Computed values

monoclinic Mg2Cd2ZnHgTe6 (space group C2), under biaxial strain of -1% in the (100) plane by PBE+D3(BJ) => conduction-band effective mass 0.07 m0
cubic lead hafnate by r²SCAN+rVV10 => conduction-band effective mass 0.28 m0
orthorhombic barium lead hafnium oxide (BaPbHf2O6) (space group Pmm2) by GGA-PBE => conduction-band effective mass 0.95 m0
layered Li2MnO3 (space group C2/m), +1.6% uniaxial strain along [010], other dimensions held by LDA (remark: doubtful) => conduction-band effective mass 3.88 m0
tetragonal Ga5P3As2 (space group I-4m2) by GGA-PBE => conduction-band effective mass 0.06 m0
Hf2SSe3 (space group P3m1) by GLLB-SC => conduction-band effective mass 0.49 m0
trigonal Mg3Zn2CdS3Se3 (space group P31m), under uniaxial strain of -1.2% in the [0001] direction by PBEsol+U => conduction-band effective mass 0.16 m0
tetragonal strontium calcium titanium oxide (SrCaTi2O6) (space group I-42m) by GGA-PBE (remark: doubtful) => conduction-band effective mass 0.85 m0
In2S2Te (space group I41md) by r²SCAN => conduction-band effective mass 0.25 m0
triclinic sodium calcium zirconium oxide (Na2CaZrO4) (space group P1) by GGA-PBEsol (remark: doubtful) => conduction-band effective mass 1.25 m0
tetragonal barium hafnium tin oxide (Ba3HfSn2O9) (space group P4/mmm) by r²SCAN => conduction-band effective mass 0.27 m0
rhombohedral KNbO3 (space group R3m), +0.8% biaxial strain in the (0001) plane by WC => conduction-band effective mass 1.11 m0
trigonal In3GaSe3S (space group P3m1) by LDA (remark: doubtful: the gap is so narrow that the bands may be inverted) => conduction-band effective mass 0.06 m0
monoclinic cadmium tin oxide (CdSnO2) (space group P21/m), under 8 GPa by mBJ => conduction-band effective mass 0.35 m0
4H-silicon by GGA-PBE => conduction-band effective mass 0.31 m0; vs experimental value: Si (phase not stated): electron mass 0.19 m_e (smallest effective mass)
trigonal hafnium tin oxide (HfSnO4) (space group P-3m1), under 2 GPa by GGA-PBE => conduction-band effective mass 0.48 m0
rhombohedral rubidium bismuth oxide (RbBiO2) (space group R-3m) by GGA-PBEsol => conduction-band effective mass 0.33 m0
monoclinic GeSi2 (space group Cm) by GGA-PBE (remark: doubtful) => conduction-band effective mass 0.29 m0
zincblende beryllium sulfide (space group F-43m), under uniaxial strain of -1% in the [001] direction by r²SCAN => conduction-band effective mass 0.37 m0
trigonal scandium indium gallium sulfide (ScInGa2S6) (space group P-3m1) by r²SCAN => conduction-band effective mass 0.13 m0
orthorhombic copper antimony ditelluride (space group Pnma) by PBE+D3(BJ) (remark: doubtful: the gap is so narrow that the bands may be inverted) => conduction-band effective mass 0.32 m0
tetragonal zirconium titanium sulfide (ZrTiS4) (space group P-4m2) by GGA-PBE (remark: doubtful: the gap is so narrow that the bands may be inverted) => conduction-band effective mass 0.13 m0
MgZn3O4 (space group Pmm2), -0.8% uniaxial strain along [100] by PBE+U => conduction-band effective mass 0.26 m0
monoclinic ZnSnSi2O7 (space group C2) by LDA => conduction-band effective mass 0.38 m0